We ran HSE06 on the nitrogen-nitrogen pair (N_O–N_O) in quartz-type germanium(IV) oxide (charge -1, spin 1/2, about C1 symmetry, nucleus: Ge with 1 N at 1.75 Å and 3 O at 1.77 to 1.79 Å, 4.39 Å from the atom with the most spin) (remark: this charge is never the stable one; the isotropic part lacks core polarization) and found that its isotropic ⁷³Ge hyperfine constant is -11.6 MHz and its uniaxial part (A∥ − A_iso)/2 of the Ge-73 hyperfine tensor is -0.80 MHz. We ran DD-PBE0 on HSE06 geometries on the hydrogen-vacancy pair (H_i–V_Ge) in germanium (at the measured lattice, charge 0, spin 1/2, about Cs symmetry, nucleus: Ge with 4 Ge at 2.44 to 2.49 Å, 5.89 Å from the atom with the most spin, mean of 2 alike) (remark: probably depends on the cell's size; sensitive to the k-mesh; rough, as it's sensitive to the k-mesh; the isotropic part lacks core polarization) and found that its isotropic ⁷³Ge hyperfine constant is -7.50 MHz and its uniaxial part (A∥ − A_iso)/2 of the Ge-73 hyperfine tensor is -1.99 MHz.